| Crystal | Space group | Method | Remark | Result | experiment |
|---|---|---|---|---|---|
| NbMoAl | Imma | HSE | doubtful: it includes the strain energy of another functional's geometry | E_f -0.20 eV per atom | - |
| LaCu2SnGe | #107 | r²SCAN | - | ρλ along the c-axis 14.88 10⁻¹⁶ Ω m² | - |
| chalcopyrite AgGaTe2 | - | evGW@r²SCAN | - | computed band gap 1.31 eV | band gap 1.31 eV (chalcopyrite, 300 K, direct) |
| Na6OTe2 | #164 | PET-OMat-S (machine-learned potential) | without LO-TO splitting | highest optical phonon frequency at Γ 353 cm^-1 | - |